First-principles data

rev-vdW-DF2 run on adsorbed Mo(CH3)Cl2 on Mo(110) (remark: some starts fell apart, so it may be short-lived) finished: longest Mo-Cl bond length within the adsorbate = 2.56 Å